Task: estimate the harmonic transition-state theory on rev-vdW-DF2 result for the reaction Rh(acac)(cod)* → Rh(acac)* + cod* on Rh(111) precovered with 5.7 NH per nm² (1.57 nm² cell, acac: acetylacetonate, cod: 1,5-cyclooctadiene) (remark: this method missed its lab check on clean surfaces' barriers; only an estimate, as no saddle converged; may be too fast, as any rise to the separated fragments isn't counted).
Answer: log10 of the rate constant of the forward reaction in s⁻¹ at 200 °C -6.4, log10 of the rate constant of the forward reaction in s⁻¹ at 300 °C -2.7 and log10 of the rate constant of the forward reaction in s⁻¹ at 400 °C 0.0

Task: estimate the PBEsol ΔSCF on HSE06+D3(BJ) geometries result for an S atom (bonded to 3 Mo at 2.36 to 2.37 Å; 3.2 Å from the defect's centre; 1.4 Å into the monolayer MoS2 from the other interface) at an S vacancy (charge -2; spin moment 2 μB; 1.6 Å into the monolayer MoS2 from the interface) in a stack of non-crystalline Al2O3 on top of a single MoS2 monolayer (remark: atoms' shifts narrowly missed their lab check; one small model of the interface).
Answer: initial-state part of the S 2p shift (relative to the mean line inside the monolayer MoS2 without the defect) -1.14 eV and final-state (screening) part of the S 2p shift (relative to the mean line inside the monolayer MoS2 without the defect) 0.20 eV

Task: estimate the rev-vdW-DF2 result for the band of the Hf-N stretch of NH bonded to Hf and N (mixed with the rock of NH2 bonded to Hf and Si; one mode per cell) at the reacting site after the step N-HfCl3* + N2H4 → N-HfCl2(NHNH2)* + HCl (earlier: HfCl4 binds at N-H and loses Cl as HCl) on NH2/NH-terminated β-Si3N4(0001) (6.0 NH2 nm⁻², 6.0 NH nm⁻²) (1.5 nm² cell) (remark: such values missed their lab check in r2SCAN+rVV10; the product may have lower forms; less sure, as it couples to atoms that were held).
Answer: harmonic wavenumber 457 cm-1

Task: estimate the HSE06 ΔSCF result for a Si atom (bonded to 1 S at 2.13 Å and 3 Si at 2.31 to 2.34 Å; bonded to the added S; 1.3 Å into the Si from the interface) at a Si dangling bond (backed by three Si, a model of the Pb1 centre) with added SH (charge 0; 0.4 Å into the Si from the interface) in a stack of Si4O5N2 film on the Si(001) substrate (remark: atoms' shifts narrowly missed their lab check; one small model of the interface; the frozen core made Si's shifts 12% too large in test molecules).
Answer: Si 2p CLS vs. the same atom with the defect absent 0.31 eV

Q: What does rev-vdW-DF2 give for the band of the Si-Si stretch of SiH3 bonded to Si (mixed with the motion of the slab's own bonds; one mode per cell) at the reacting site after the step Si2H6(g) → SiH3* + SiH3* (at two bonded surface atoms (bare Si and bare Ge)) on (110)-oriented silicon with hydrogen surface termination outside the reaction site (1.3 nm² cell) (remark: the product may have lower forms)?
A: The average length of the stretching bonds is 2.371 Å.

Q: What does harmonic transition-state theory on r²SCAN+rVV10//rev-vdW-DF2 give for the reaction Ti(CH3)Cl3* → TiCl3* + CH3* on Al-terminated γ-TiAl(110) precovered with 8.8 H per nm² (1.37 nm² cell) (remark: the same calculation in rev-vdW-DF2 missed its lab check on clean surfaces' barriers; the energy of spin polarization is rev-vdW-DF2's; the slab's lower magnetic state isn't used; may be too fast, as any rise to the separated fragments isn't counted)?
A: The log10 of the rate constant of the forward reaction in s⁻¹ at 200 °C is 4.2, the log10 of the rate constant of the forward reaction in s⁻¹ at 300 °C is 5.9, the log10 of the rate constant of the forward reaction in s⁻¹ at 400 °C is 7.1 and the log10 of the reactive sticking coefficient at 300 °C, neglecting site blocking by the layer is 0.0.

Q: What does PBEsol on HSE06 geometries give for beryllium substituting for gallium paired with a vacant arsenic site (Be(Ga)–Va(As)) in ZB GaAs (charge -1, spin 1/2, about Cs symmetry, nucleus: As with 4 Ga at 2.44 to 2.52 Å, 5.95 Å from the atom with the most spin, mean of 2 alike) (remark: this charge is never the stable one)?
A: The arsenic-75 quadrupolar coupling constant CQ is 26.7 MHz and the Voronoi atomic spin population ρ is 0.025 electrons.

Q: What does r²SCAN+rVV10//rev-vdW-DF2 give for the reaction Pt(CH3)3(Cp)* → Pt(cyclo[CCHCHCHCH])(CH3)3* + H* on Pt(111) (remark: the same calculation in rev-vdW-DF2 missed its lab check; the barrier may be too low, as DFT didn't follow the whole path)?
A: The forward barrier Ea,fwd, referenced to the adsorbed reactant is 0.63 eV and the ETS relative to the gas-phase reactant is -1.03 eV.

Q: What does DFT (PBEsol) give for cubic FeCo (space group Pm-3m, cubic) (in tension along [111], other stresses relaxed)?
A: The bond distance r_Co–Fe (bond with the largest elongation, ε_tensile = 12.5%) is 2.730 Å, the bond distance r_Co–Fe (bond with the largest elongation, ε_tensile = 15%) is 2.790 Å and the bond distance r_Co–Fe (bond with the largest elongation, ε_tensile = 17.5%) is 2.851 Å.

Task: estimate the HISS result for Si on Hf's site next to W on Hf's site in monoclinic HfO2 (space group P21/c) (net spin 2 μB at charge -2 and 1 μB at charge -3, in a metastable form at charge -2) (remark: the pair isn't bound at some charges; the host also self-traps holes; such values missed their lab check).
Answer: Eem for hole capture at q = -3 (vertical, if radiative) 5.26 eV

Task: estimate the r²SCAN on r²SCAN+rVV10 geometries result for a surface O atom (bonded to 2 Al, and to Al of the adsorbate; level with the adsorbate-free surface's top heavy atom; one of 2 alike) beside the adsorbed product of the step (O)2AlCl* + H2O → (O)2Al(OH)* + HCl (earlier: AlCl3 monomer binds at O-H and loses Cl as HCl, then the grafted group loses Cl as HCl to another O-H) on α-Al2O3 (0001) (hydroxylated, bridging OH: 15.3 nm⁻²) (coverage 0.73 per nm²) (remark: the product may have lower forms).
Answer: atoms-in-molecules (AIM) charge on O in the ground state -1.65 e, O Bader charge (core-hole state, incl. hole charge) -0.92 e and CLS_max − CLS_min for O 1s over like atoms (initial state) 0.08 eV

Q: What does RPBE give for H diffusion along the Σ3(111)[1-10] symmetric tilt GB in bcc W (remark: the same calculation in r2SCAN missed its lab check)?
A: The ΔE_sub of H relative to the most stable H state there is 1.52 eV and the interstitial hydrogen energy relative to the most stable hydrogen state there is 0.00 eV.

Task: estimate the r²SCAN+rVV10 result for (2×2)-O/Ir(111) (¼ ML, fcc hollow) after adsorption of 23.6 F per nm² (1.02 nm² cell) (remark: a rebuilt layer, which a real surface needn't reach; from a provisional projection).
Answer: arithmetic mean of the F-Ir ICOHP over added F atoms bonded to 1 Ir -4.90 eV and avg. F-Ir bond order from ICOBI, added F on 1 Ir 0.61

Task: estimate the HSE06 on r²SCAN geometries result for a Ga atom (bonded to 5 O; 3.52 Å from the defect) at an O vacancy holding one H (charge -1; as H on metal; the missing O was bonded to 2 Ga and 1 Zn; nearest metals Ga at 1.4 Å, Ga at 1.8 Å, Zn at 2.8 Å, Ga at 3.2 Å and Ga at 3.3 Å) in non-crystalline Ga-Zn oxide of metal composition Ga:Zn = 5:1 (remark: such values missed their lab check; a learned potential made the glass; metals trap two of the electrons).
Answer: C_Q(⁷¹Ga) -14.5 MHz

Q: What does hybrid DFT (HSE06) give for F on O's site next to a vacancy of Y in cubic Y2O3 (space group Ia-3) (charge -1, spin 1/2, on the Y site with 6 O at a mean 2.28 Å, about C1 symmetry, nucleus: Y with 6 O at 2.21 to 2.37 Å, 2.28 Å from the atom with the most spin) (remark: this charge is never the stable one)?
A: The Voronoi atomic spin population ρ is -0.009 electrons, the local s-channel spin population (PAW-sphere projection) is -0.002 electrons, the PAW-sphere p spin population of the atom is -0.005 electrons, the d contribution to the site's PAW-sphere spin magnetisation is -0.011 electrons and the f-projected spin magnetization within the atom's PAW sphere is 0.001 electrons.

Q: What does ωB97M-V//r²SCAN+rVV10 with a CCSD(T) cluster correction give for the ligand transfer F* + SiCl(CH3)3 → Cl* + SiF(CH3)3, which hands Cl to a top Si atom (originally bonded to 3 O and 1 F) on amorphous-phase SiO2, θ(F) = 4.1 nm⁻² (1.45 nm² cell) (remark: not checked against measurements; one patch of a glass that a learned potential made; the surface is metastable, as it has a lower form)?
A: The adsorption energy before reaction (negative if bound) is -0.43 eV, the energy of reaction between the separated reactants and the separated products is 0.20 eV, the energy of the adsorbed product state with respect to the separated reactants is -0.04 eV and the desorption energy of the product molecule is 0.24 eV.

Task: estimate the optB88-vdW//rev-vdW-DF2 result for the surface reaction cyclo[C(CH2CH3)(SiI)CHCHCHCH]* → (EtCp)* + SiI* over Ni/Si-terminated NiSi(010), axis setting b < a < c (remark: the same calculation in rev-vdW-DF2 missed its lab check).
Answer: forward barrier Ea,fwd, referenced to the adsorbed reactant 1.10 eV

Q: What does PBE0-D3(BJ)//ωB97X-D3(BJ) give for the gas-phase ligand exchange Cu(dmap)2 + SiH2Cl2 → CuH(dmap) + SiHCl2OCH(CH2N(CH3)2)(CH3) (dmap: 1-dimethylamino-2-propoxide) (remark: not checked against measurements)?
A: The H(TS) − H(separated reactants) at 298 K, doublet path, step 1 of 2 is -42.4 kJ mol⁻¹.

Q: What does r²SCAN+rVV10 give for Pd/Ru(0001) (single adatom, 1 ML H in fcc hollows) (remark: this method missed its lab check on barriers)?
A: The ΔE_hop, easy direction is 0.340 eV.

Task: estimate the DFT (r2SCAN) result for a Ga atom (bonded to 4 O; 3.40 Å from the defect) at an O vacancy holding one H (charge -1; as H on metal; the missing O was bonded to 2 Ga and 2 Zn; nearest metals Zn at 1.8 Å, Zn at 2.2 Å, Ga at 2.7 Å, Ga at 3.1 Å and Ga at 3.4 Å) in amorphous oxide with a metal composition of In:Ga:Zn = 1:3:6 (remark: such values missed their lab check; a learned potential made the glass; it may ionize in a larger cell; metals trap two of the electrons, and in HSE06 such forms are almost never as stable as charge +1).
Answer: C_Q(⁷¹Ga) -20.7 MHz and EFG tensor asymmetry 0.32

Q: What does LAK on r²SCAN geometries give for a Zn atom (bonded to 4 O; 3.75 Å from the defect) at an O vacancy (charge 0; the missing O was bonded to 2 Ga and 1 Zn; nearest metals Ga at 1.5 Å, Ga at 1.6 Å, Zn at 2.4 Å, Zn at 3.1 Å and Ga at 3.2 Å) in non-crystalline Ga-Zn oxide of metal composition Ga:Zn = 2:1 (remark: such values missed their lab check; a learned potential made the glass)?
A: The C_Q(⁶⁷Zn) is -24.1 MHz.

Task: estimate the binary-encounter-Bethe (BEB) theory on G0W0 levels//ωB97X-D3(BJ) result for gaseous NbBr5 (name: niobium pentabromide) (remark: not checked against measurements).
Answer: total ionization cross section at an incident electron energy of 100 eV 24.3 Å², total ionization cross section at an incident electron energy of 200 eV 18.2 Å², total ionization cross section at an incident electron energy of 500 eV 10.2 Å² and total ionization cross section at an incident electron energy of 1000 eV 6.06 Å²

Q: What does rev-vdW-DF2 give for Al(CH3)2 on the Al-terminated (110) surface of Al3Ta precovered with 7.2 Br/nm² (1.4 nm² cell) (remark: the surface itself rearranges; the layer has a lower arrangement that the search missed; may include a further rebuilding of the surface)?
A: The Al–C bond length in the adsorbate is 1.95 Å and the C–H bond length in the adsorbate is 1.10 Å.

Q: What does DFT (LDA) give for zinc blende Zn0.67Mg0.33O doped with Ce on 4.17% of cation sites, charge-compensated by cation vacancies on 4.17% of cation sites (stress-free, one quasi-random Zn28Mg16Ce2O48 cell) (remark: not checked against measurements)?
A: The cell length a is 4.514 Å.